| formula | space group | system | experimental value | method | remark | workfunction [eV] |
|---|---|---|---|---|---|---|
| PtNiGe2 | Pmc21 | (010) surface, 12.1 Å film | - | DFT-PBE | - | 4.70 |
| IrCoSi₂ | - | slab model of the (001) surface, about 9 Å thick | - | WC | - | 4.78 |
| zeta-Nb₄C₃(11-20) | - | 7.8 Å film | - | DFT-PBEsol | - | 3.69 |
| CoSe (cobalt(II) selenide) | P4/nmm | 2D slab, 4 layers | - | PBE+D3(BJ) | - | 4.25 |
| NbAs2 | C2/m | (100) surface, 16.4 Å film | - | DFT-PBEsol | - | 4.80 |
| GaAlSb₂(010) | Cm | 11.2 Å film | - | DFT-r2SCAN | - | 4.40 |
| CoAl | - | (100) film, about 8 Å thick (on the ordered crystal's own axes) | - | DFT-PBE | - | 4.34 |
| BiIn₂SbTe₆ | - | neutral indium monovacancy (site 2 of 2) in a sheet, 20-atom cell | - | DFT-HSE06 | doubtful | 4.66 |
| HfZrC2 | R-3m | (10-10) surface, 5.7 Å film | - | DFT-PBEsol | - | 3.99 |
| YAl₂N₃(10-10) | P-3m1 | 5.4 Å film | - | DFT-PBE | - | 4.31 |
| CoNiSi₂(010) | Pmc2₁ | 5.7 Å film | - | DFT-PBEsol | - | 4.40 |
| B1 hafnium nitride(001) | - | 13.5 Å film | HfN (Fm-3m): work function = 3.7 eV | DFT-r2SCAN | - | 2.10 |
| MnFe(101) | P4/mmm | 7.9 Å film | - | WC | doubtful | 4.86 |
| GaAlO3 | R3m | sheet, 2 layers | - | PBE+D3(BJ) | doubtful | 8.37 |
| MoCo | P4/mmm | (101) surface, 17.0 Å film | - | DFT-r2SCAN | - | 5.07 |
| CoNiAl | P3m1 | (11-20) surface, 3.9 Å film | - | DFT-PBEsol | - | 4.29 |